Calculated properties

crystal; space group; system; functional; remark; magnetization M [μB per atom]
YMnFeSi2; I-4m2; (100) surface, 7.7 Å film; PBEsol; -; 0.60
Mn5Si; P-62m; (10-10) surface, 11.0 Å film; PBEsol; doubtful; 0.03
(110) Au3Ni surface; P4/mmm; 4.1 Å slab; PBEsol; -; 0.11
(10-10) CoRh2 surface; P-3m1; 4.6 Å slab; r²SCAN+rVV10; -; 1.37
CoCuO4Pd2; P2/m; -; r2SCAN; -; 0.21
(11-20) F6FrRu surface; R-3m; 12.2 Å slab; HLE17; -; 0.38
GdLaO2; R-3m; -; rMS-RPBEl; -; 1.71
(010) GaO3V surface; Cmcm; 18.1 Å slab; HSE06; not the ground state; 0.40
(100) B19 AuTi surface; -; 4.6 Å slab; r2SCAN; -; 0.89
VNbO4; I41/a; (001) surface, 7.6 Å film; BEEF-vdW; -; 0.33
V3Fe4Ga; Pmmm; -; LDA; doubtful: the run may have ended in a false, metastable or unconverged electronic or spin state; 0.00
I6Mg2V; C2/m; -; EV93; -; 0.33
VCo2Sn3; Cmmm; -; rMS-RPBEl; -; 0.78
CuGa3Nd2Zn4; P-4m2; -; r2SCAN; -; 0.68
(100) Co2P2Y surface; P4/nmm; 7.7 Å slab; r2SCAN; -; 0.02
(11-20) Co2Ru5 surface; R-3m; 5.3 Å slab; PBEsol; -; 0.46